Simulation summary

rev-vdW-DF2 gives the band of the bend of SiH bonded to three Si (8 modes per cell) at the reacting site after the step Si-H* + SiMe3(NMe2) → Si-SiMe3* + HNMe2 on Si(111) with a full monolayer of H in on-top sites (supercell cross-section 1.2 nm²) (remark: the product may have lower forms) an intensity-weighted band center in the harmonic approximation of 613 cm-1.